| compound | case | functional | remark | barrier height from the adsorbed reactant to the transition state [eV] | activation barrier for the back reaction starting from separately adsorbed products [eV] |
|---|---|---|---|---|---|
| the reaction Ru(CH2CHCHCH2)* → Ru(CH2CHCHCH)* + H* on Ru(0001) precovered with 11.8 O per nm² | 1.02 nm² cell | rev-vdW-DF2 | this method missed its lab check on clean surfaces' barriers; the barrier may be too high, as the path starts above the reactants' lowest state | 1.30 | 0.47 |